Calculated properties

According to r²SCAN with hybrid band edges, amorphous Ho0.6Hf0.4O1.7 on GaN (remark: a learned potential made the glass; 4f levels left out) has a ΔE_v (barrier for holes from GaN into Ho0.6Hf0.4O1.7) of 1.169 eV.